Computed values

Within DFT-HSE06, a sheet of WMoSSe3 (P21/m) (1 layer) (remark: doubtful) is found to have an electron affinity of 3.87 eV.